Calculated properties

Compound & Space group & System & Method & Remark & Result \\
\hline
CuCaSrGe2Si & No. 69 & Ge_i^{0} defect, 24-site supercell & PBEsol & - & density of states within about 0.4 eV of the Fermi level 0.298 states/eV per atom \\
calcite-type titanium(III) borate & No. 167 & - & LDA & - & density of states within about 0.4 eV of the Fermi level 0.562 states/eV per atom; spin polarisation near the Fermi level 89.65 %; largest spin moment on one atom 0.920 μB \\
Sc6Ga2O & Fm-3m & - & HSE06 & - & density of states within about 0.4 eV of the Fermi level 0.801 states/eV per atom; shear modulus (Hill average) 44.42 GPa; Young's modulus (Hill average) 113.6 GPa; elastic constant C11 128.7 GPa; elastic constant C12 64.16 GPa; elastic constant C44 55.02 GPa \\
Fe2Ce5B6 & No. 166 & V_Ce^{0} defect (17-fold site), 52-site supercell & PBEsol & doubtful: this method may have relaxed the cell to another structure than the given one & density of states within about 0.4 eV of the Fermi level 1.179 states/eV per atom \\
Zn7V & No. 225 & Hg_Zn defect (next to 12 Zn), on 1 of 28 sublattice sites & HSE06 & - & density of states within about 0.4 eV of the Fermi level 0.367 states/eV per atom; spin polarisation near the Fermi level -13.72 %; net spin moment of the cell 10.32 μB; largest spin moment on one atom 2.618 μB \\
Sc2Mn3Fe & P63/mmc & - & r²SCAN & - & density of states within about 0.4 eV of the Fermi level 0.905 states/eV per atom; spin polarisation near the Fermi level 0.68 %; largest spin moment on one atom 2.039 μB \\
Pt3ZrSe5Te3 & No. 156 & V_Se^{0} defect (site 3 of 5), 36-site supercell & rVV10 & - & density of states within about 0.4 eV of the Fermi level 0.423 states/eV per atom \\
Mo3ZrS8 & No. 187 & W_Mo defect (site 2 of 2), on 1 of 9 sublattice sites & rev-vdW-DF2 & - & density of states within about 0.4 eV of the Fermi level 0.146 states/eV per atom \\
In3PtY4 & No. 123 & Pd_Pt defect, on 1 of 4 sublattice sites & PBEsol & - & density of states within about 0.4 eV of the Fermi level 0.635 states/eV per atom \\
Mo3W4C7 & No. 187 & Hf_W defect (site 2 of 2), dopant: Hf, 25% & r²SCAN & - & density of states within about 0.4 eV of the Fermi level 0.301 states/eV per atom \\
FeLaSi & No. 129 & - & PBEsol & - & density of states within about 0.4 eV of the Fermi level 0.915 states/eV per atom \\
palladium & - & - & HSE06 & - & density of states within about 0.4 eV of the Fermi level 1.378 states/eV per atom \\
Sn6Ge5Si & No. 156 & V_Sn^{0} defect (site 6 of 6), 36-site supercell & vdW-DF-C09 & - & density of states within about 0.4 eV of the Fermi level 0.210 states/eV per atom \\
ordered Ru5Si0.5Ge0.5 & No. 12 & - & PBEsol & - & density of states within about 0.4 eV of the Fermi level 1.045 states/eV per atom; energy of mixing from Ru5Ge and Ru5Si in the Cmmm structure 1.559 meV/atom \\
Au3Cu & Pm-3m & Pt substituting for Au, 1 in 24 & OFR2 & - & density of states within about 0.4 eV of the Fermi level 0.283 states/eV per atom \\
Co8ScMo3 & No. 5 & well-separated dopants & r2SCAN+rVV10 & doubtful & density of states within about 0.4 eV of the Fermi level 0.868 states/eV per atom; spin polarisation near the Fermi level 0.43 %; net spin moment of the cell 16.26 μB; largest spin moment on one atom 1.762 μB \\
RuSc6Se2 & No. 189 & - & PBEsol & - & density of states within about 0.4 eV of the Fermi level 0.967 states/eV per atom \\
GaZn2LaGe & No. 67 & - & SOGGA & - & density of states within about 0.4 eV of the Fermi level 0.252 states/eV per atom \\
Al3Ag5 & No. 160 & Si_Al defect (site 1 of 3), on 1 of 12 sublattice sites & OFR2 & doubtful & density of states within about 0.4 eV of the Fermi level 0.272 states/eV per atom \\
Ca3Ir4Sn4 & I-42m & Sb substituting for Sn, 1 in 12 & rev-vdW-DF2 & - & density of states within about 0.4 eV of the Fermi level 0.442 states/eV per atom \\
La3Rh2 & R-3 & Zr substituting for La (4-fold site), 1 in 18 & r²SCAN & - & density of states within about 0.4 eV of the Fermi level 0.802 states/eV per atom \\
TaTi2Ge2 & No. 127 & - & LDA & - & density of states within about 0.4 eV of the Fermi level 0.518 states/eV per atom \\
AlFe3Hf2 & No. 194 & Zr_Hf defect, on 1 of 12 sublattice sites & v2-sregTM & - & density of states within about 0.4 eV of the Fermi level 0.594 states/eV per atom; spin polarisation near the Fermi level 7.48 %; net spin moment of the cell 21.49 μB; largest spin moment on one atom 1.557 μB \\
Au2Sr2Ge3 & No. 11 & As_Ge defect (9-fold site), on 1 of 12 sublattice sites & MS0 & - & density of states within about 0.4 eV of the Fermi level 0.277 states/eV per atom \\